Simulation summary

SiO2/4H-SiC (polar faces, model 4), C atom (bonded to 1 C at 1.53 Å and 3 Si at 1.98 to 1.99 Å; 1.6 Å from the defect's centre; 3.2 Å into the 4H-SiC from the interface at the C face (000-1) of 4H-SiC) at a Si vacancy (charge +2; 3.9 Å into the 4H-SiC from the interface at the C face (000-1) of 4H-SiC) in a stack
functional: HSE06
remark: one small model of the interface; atoms move off their sites
intrinsic-atomic-orbital (IAO) charge of C (ground state): -0.73 e